Simulation summary

crystal & case & method & remark & result \\
\hline
heavily chlorine-doped In$_2$O$_3$ (Ia-3) with 4.17% oxygen-site substitution (1.9×10²¹ cm⁻³) & without spin-orbit coupling, periodic arrangement of neutral dopant atoms, undoped bulk r2SCAN cell dimensions & DFT (r2SCAN) & the same calculation in HSE06 missed its lab check & Fermi energy referenced to the VBM 3.358 eV; blue shift of the absorption edge 1.736 eV; electron optical effective mass 0.467 m₀; ħω_p 2.37 eV \\
β-Ga2O3 (C2/m) with Hf on 4.17% of the Ga sites (1.6×10²¹ cm⁻³) & periodic array of neutral dopants, site beside 6 O, at the undoped r2SCAN lattice, site symmetry m, no spin-orbit coupling & HSE06 on r2SCAN geometries & this method missed its lab check & Fermi energy referenced to the VBM 5.502 eV; blue shift of the absorption edge 1.377 eV; electron optical effective mass 0.456 m₀; ħω_p 2.19 eV \\
ZnO (P63mc) with H on 6.25% of the O sites (2.6×10²¹ cm⁻³) & periodic array of neutral dopants, at the undoped r2SCAN lattice, site symmetry 3m, no spin-orbit coupling & HSE06 on r2SCAN geometries & this method missed its lab check; another form is close in energy, and other methods may prefer it; the Fermi level is uncertain & Fermi energy referenced to the VBM 3.934 eV; blue shift of the absorption edge 1.658 eV \\
SiGe (F-43m) with P on 1.56% of the Si sites (3.7×10²⁰ cm⁻³) & ordered alloy, periodic array of neutral dopants, at the undoped r2SCAN lattice, no spin-orbit coupling & TASK on r2SCAN geometries & the same calculation in HSE06 missed its lab check & Fermi energy referenced to the VBM 1.217 eV; electron optical effective mass 0.337 m₀; ħω_p 1.22 eV \\
3C-SiC:P (F-43m, [P] = 3.0×10²¹ cm⁻³, 6.25% of Si sites) & without spin-orbit coupling, periodic arrangement of neutral dopant atoms, undoped bulk r2SCAN cell dimensions & TASK on r2SCAN geometries & the same calculation in HSE06 missed its lab check & Fermi energy referenced to the VBM 2.932 eV; electron optical effective mass 0.395 m₀; ħω_p 3.25 eV \\
SiGe (F-43m) with P on 6.25% of the Ge sites (1.5×10²¹ cm⁻³) & ordered alloy, periodic array of neutral dopants, at the undoped r2SCAN lattice, no spin-orbit coupling & LAK on r2SCAN geometries & the same calculation in HSE06 missed its lab check; the sampled k-points may miss some valleys & Fermi energy referenced to the VBM 1.446 eV; electron optical effective mass 0.416 m₀; ħω_p 2.20 eV \\
GaAs (F-43m) at 6.25% Te occupancy of the As site (1.4×10²¹ Te atoms per cm³) & without spin-orbit coupling, periodic arrangement of neutral dopant atoms, undoped bulk r2SCAN cell dimensions & HSE06 on r2SCAN geometries & this method missed its lab check; the sampled k-points may miss some valleys & Fermi energy referenced to the VBM 2.148 eV; blue shift of the absorption edge 0.904 eV; electron optical effective mass 0.236 m₀; ħω_p 2.83 eV \\
Lu-doped ZnO (P63mc, 2.78% of Zn sites substituted, 1.2×10²¹ cm⁻³) & without spin-orbit coupling, periodic arrangement of neutral dopant atoms, undoped bulk r2SCAN cell dimensions & LAK on r2SCAN geometries & the same calculation in HSE06 missed its lab check & Fermi energy referenced to the VBM 2.660 eV; blue shift of the absorption edge 1.334 eV; electron optical effective mass 0.470 m₀; ħω_p 1.86 eV \\
ZnO (P63mc) with Zr on 2.08% of the Zn sites (8.8×10²⁰ cm⁻³) & periodic array of neutral dopants, at the undoped r2SCAN lattice, no spin-orbit coupling & LAK on r2SCAN geometries & the same calculation in HSE06 missed its lab check & Fermi energy referenced to the VBM 2.861 eV; blue shift of the absorption edge 1.576 eV; electron optical effective mass 0.529 m₀; ħω_p 2.15 eV \\
1.5×10²¹ cm⁻³ Sb-doped Si$_3$Ge (P-4m2 host, Ge-site dopant fraction 12.5%) & chemically ordered alloy, periodic neutral impurities, r2SCAN lattice of the undoped host, spin-orbit coupling neglected & DFT (r2SCAN) & the same calculation in HSE06 missed its lab check; the sampled k-points may miss some valleys & Fermi energy referenced to the VBM 1.042 eV; electron optical effective mass 0.456 m₀; ħω_p 2.14 eV \\
hexagonal GaN (P63mc) in which Si substitutes for 2.08% of the Ga (dopant concentration 9.2×10²⁰ cm⁻³) & without spin-orbit coupling, periodic arrangement of neutral dopant atoms, undoped bulk r2SCAN cell dimensions & TASK on r2SCAN geometries & the same calculation in HSE06 missed its lab check & Fermi energy referenced to the VBM 4.111 eV; blue shift of the absorption edge 1.290 eV; electron optical effective mass 0.410 m₀; ħω_p 1.76 eV \\
β-Ga2O3 (C2/m) with Ta on 8.33% of the Ga sites (3.2×10²¹ cm⁻³) & periodic array of neutral dopants, site beside 6 O, at the undoped r2SCAN lattice, no spin-orbit coupling & HSE06 on r2SCAN geometries & this method missed its lab check; dopant states pin the Fermi level, so the carrier count is an estimate & Fermi energy referenced to the VBM 5.770 eV; blue shift of the absorption edge 1.637 eV; electron optical effective mass 0.502 m₀; ħω_p 2.36 eV \\
β-Ga$_2$O$_3$ (space group C2/m) doped with 6.3×10²⁰ cm⁻³ Si substituting for 1.67% of the Ga & charge-neutral periodic doping, site bonded to 4 oxygen atoms, cell fixed to the undoped r2SCAN lattice, no spin-orbit interaction & DFT (r2SCAN) & the same calculation in HSE06 missed its lab check & Fermi energy referenced to the VBM 3.790 eV; blue shift of the absorption edge 0.833 eV; electron optical effective mass 0.392 m₀; ħω_p 1.49 eV \\
heavily titanium-doped In$_2$O$_3$ (Ia-3) with 6.25% indium-site substitution (1.9×10²¹ cm⁻³) & periodic neutral impurity centers of point group 2, first coordination shell of 6 O, pristine r2SCAN lattice vectors, non-SOC calculation & DFT (r2SCAN) & the same calculation in HSE06 missed its lab check; another form is close in energy, and other methods may prefer it & Fermi energy referenced to the VBM 3.281 eV; blue shift of the absorption edge 1.658 eV \\
Ge-substituted InGaZnO$_4$ (R3m, 25% of the Ga sublattice, 3.1×10²¹ cm⁻³) & Ga/Zn layer-ordered crystal, periodic neutral dopants, pristine r2SCAN cell, no SOC & DFT (r2SCAN) & the same calculation in HSE06 missed its lab check; the Fermi level is uncertain & Fermi energy referenced to the VBM 3.526 eV; blue shift of the absorption edge 1.781 eV \\
hexagonal GaN (P63mc) in which Se substitutes for 1.39% of the N (dopant concentration 6.1×10²⁰ cm⁻³) & without spin-orbit coupling, periodic arrangement of neutral dopant atoms, undoped bulk r2SCAN cell dimensions & DFT (r2SCAN) & the same calculation in HSE06 missed its lab check & Fermi energy referenced to the VBM 3.282 eV; blue shift of the absorption edge 1.076 eV; electron optical effective mass 0.373 m₀; ħω_p 1.50 eV \\